First-principles data

Calculations on a surface Al atom (bonded to 6 Ru and 4 Al, and to I and Hf of the adsorbate; 0.1 Å below the adsorbate-free surface's top heavy atom; one of 2 alike) beside intact adsorbed HfI4 on bare RuAl(110) (coverage 1.00 per nm²) with PBEsol ΔSCF on r2SCAN+rVV10 geometries (remark: its lab check passed, but had no case like this; partly dissociated, with a bond stretched by over 18%; its calibration, in a metal, may not carry over) yield an Al 2p3/2 core-electron binding energy (CEBE) from EF on a scale anchored to one measured line of 72.09 eV.

With PBE0-D3(BJ) on r2SCAN+rVV10 geometries, we obtain for one Kr atom in amorphous Si3N4 network (most stable location in one simulation box, center-to-nearest-atom distance in undisturbed glass: 2.53 Å, shortest contact: Kr···N 2.70 Å) (remark: not checked against measurements; a learned potential made the glass) a binding energy of the dissolved species in the host (free gas as zero, negative if bound) of 1.61 eV.

Calculations on the dissociative (e,2e) ionization of gas-phase CF3OCHF2 to CF3⁺ and neutral CHF2O (parent molecule: difluoromethyl trifluoromethyl ether) with r2SCAN-D4//ωB97X-D3(BJ) yield a thermodynamic energy threshold E_thr at 0 K of 13.23 eV.

With DFT (LDA), we obtain for polar orthorhombic (Pca21) HfO2 with Ti on 6.25% of the cation sites ((111) film at -2% biaxial strain, one quasi-random Hf30Ti2O64 cell) (remark: not checked against measurements) an orientationally averaged static dielectric constant, clamped cell of 21.4, a through-thickness static dielectric constant at fixed strain of 23.0, an average high-frequency dielectric constant ε∞ of 5.34, an ε11^S (static, a = long axis) of 19.3, a constant-strain static dielectric constant, b-axis component of 23.6 and a static dielectric constant parallel to the polarization axis c at constant strain of 21.3.